DFT results

(100) BaAg2SiS2Te2 surface [C2, no. 5], 7.1 Å film by r²SCAN -> surface energy σ 0.24 J m⁻²
(010) TaW2Mo surface [Imm2, no. 44], 6.7 Å film by optB86b-vdW (remark: doubtful: it includes the strain energy of another functional's geometry) -> surface energy σ 3.49 J m⁻²
(100) KHI2 surface [I4/mcm, no. 140], 11.8 Å film by r²SCAN -> surface energy σ 0.10 J m⁻²
(100) Ti3Ta surface [Imm2, no. 44], 5.6 Å film by r²SCAN+D3(BJ)-ATM+SOC (remark: doubtful: it includes the strain energy of another functional's geometry) -> surface energy σ 2.44 J m⁻²
(11-20) SrMgPdAg surface [R3m, no. 160], 4.6 Å film by SevenNet-l3i5 (machine-learned potential) -> surface energy σ 0.56 J m⁻²
cotunnite-type MnF2 [Pnma], (001) surface, 10.3 Å film by N12 (remark: not the ground state; doubtful: it includes the strain energy of another functional's geometry) -> surface energy σ 0.05 J m⁻²
(11-20) CaLaPd4Ga2 surface [P-6m2, no. 187], 6.5 Å film by GGA-PBEsol -> surface energy σ 1.17 J m⁻²
(10-10) Y2Fe3Al surface [P63/mmc, no. 194], 8.9 Å film by HSE (remark: doubtful: it includes the strain energy of another functional's geometry) -> surface energy σ 1.02 J m⁻²